reaction Ru(CH2CHCHCH2)(PhEt)* → Ru(cyclo[C(CHCH3)CHCHCHCHCH])(CH2CHCHCH2)* + H* on Ru(0001) precovered with 5.0 O per nm², 1.59 nm² cell, PhEt: ethylbenzene by RPBE//rev-vdW-DF2 → transition-state energy referenced to the vapour-phase reactant 0.95 eV, difference in gas-referenced transition-state energy between the covered and clean surfaces (covered − clean) 0.80 eV